DFT results

When the (100) surface of orthorhombic intermetallic ScNbPt2Sn2 (Pmn2_1, orthorhombic) (film 8.8 angstroms in thickness) is calculated with HSE06 hybrid DFT, the electron affinity is 3.99 eV. We ran HSE06 hybrid DFT on the (010) surface of monoclinic Ca5As4P4 (C2/m, monoclinic) (film 18.1 angstroms in thickness) and found that its calculated smallest direct gap is 1.897 eV. When beta-iron disilicide is calculated with DD-RSH-CAM, the calculated widest gap near the Fermi level is 1.452 eV and the calculated gap between filled and empty levels is 1.452 eV. In the lab, it shows a band gap of 0.85 eV (β, direct). When the (311) surface of Cu3Au-type VIr3 (film 4.6 angstroms in thickness) is calculated with HSE06 hybrid DFT, the calculated band gap is 0.00 eV.